DFT results

formula	space group	system	method	remark	result
PbSiGe2	R3m	-	PET-MAD-S 1.6 (machine-learned potential)	-	lowest zone-center optical phonon frequency (negative if imaginary) 48.21 cm⁻¹
TiCu (110) surface	P4/mmm, #123	9.3 Å film	DFT-PBE	-	work function Φ 3.84 eV
Ta2TiVO8	Cm, #8	-	DFT (r2SCAN)	doubtful: it includes the strain energy of another functional's geometry	enthalpy of formation -2.99 eV atom⁻¹
PtNiGeSi (110) surface	P4mm, #99	4.7 Å film	DFT-PBEsol	-	surface energy γ 0.81 J m⁻²
Hf2CN	R-3m, #166	substitutional W on the Hf site, 1 in 14	DFT-PBEsol	-	substitution energy 2.82 eV
Si3GeC2O4	C2, #5	two-dimensional structure, 2 layers	HSE06@PBE	doubtful	IP 6.89 eV
GaAlO3 (10-11) surface	R-3, #148	8.1 Å film	DFT (LDA)	-	CBM depth below vacuum 5.00 eV
ordered InTe0.5Se0.5	P63mc, #186	-	DFT (r2SCAN)	-	harmonic average of the effective mass of holes over crystal directions 0.184 m₀
SrCaZn4P4	C2/m, #12	-	DFT-PBE	doubtful	me* 0.32 m₀
LiAgCl2 (110) surface	P4/mmm, #123	10.7 Å film	HSE06@PBE	-	CBM depth below vacuum 3.23 eV
Sb2Se2Te	R3m	sheet, 3 layers	SevenNet-l3i5+D3(BJ) (machine-learned potential)	-	cleaving energy 0.46 J m⁻²
beta-Zn2V2O7	C2/m	-	hybrid DFT (HSE06)	-	calculated minimum vertical band gap 3.636 eV